Simulation summary

* the gas-phase dissociative electron attachment e⁻ + [MgBr2]2 → MgBr2⁻ + MgBr2: CCSD(T)//ωB97X-D3(BJ) (remark: not checked against measurements) thermochemical onset at 0 K 0.49 eV
* the gas-phase dissociative ionization e⁻ + CoCp(chd) → CoCp + chd⁺ + 2 e⁻, chd: 1,3-cyclohexadiene: B2GP-PLYP-D3(BJ)//ωB97X-D3(BJ) (remark: not checked against measurements) thermochemical onset at 0 K 11.52 eV
* gas-phase dissociative ionization e⁻ + CoH(iPr-amd) → CoH⁺ + iPr-amd + 2 e⁻, iPr-amd: N,N'-diisopropylacetamidinato: ωB97M-V//ωB97X-D3(BJ) (remark: not checked against measurements) thermochemical onset at 0 K 11.60 eV
* gas-phase dissociative ionization e⁻ + TePh2 → TePh + Ph⁺ + 2 e⁻: ωB97M-V//ωB97X-D3(BJ) (remark: not checked against measurements) thermochemical onset at 0 K 10.73 eV
* the gas-phase dissociative ionization e⁻ + GaMe2(iPr-amd) → GaMe(iPr-amd)⁺ + CH3 + 2 e⁻, iPr-amd: N,N'-diisopropylacetamidinato: r2SCAN-D4//ωB97X-D3(BJ) (remark: not checked against measurements) thermochemical onset at 0 K 8.18 eV
* gas-phase dissociative electron attachment e⁻ + Ge(iPr)Cl3 → Ge(iPr)Cl2 + Cl⁻: CCSD(T)//ωB97X-D3(BJ) (remark: not checked against measurements) thermochemical onset at 0 K 0.53 eV
* gas-phase dissociative ionization e⁻ + SbMe2(NHtBu) → SbMe2 + NHtBu⁺ (rearranged) + 2 e⁻: r2SCAN-D4//ωB97X-D3(BJ) (remark: not checked against measurements) thermochemical onset at 0 K 7.36 eV
* gas-phase dissociative electron attachment e⁻ + Hf(NHMe)(NMe2)3 → Hf(NHMe)(NMe2)2 + NMe2⁻: B2GP-PLYP-D3(BJ)//ωB97X-D3(BJ) (remark: not checked against measurements) thermochemical onset at 0 K 3.69 eV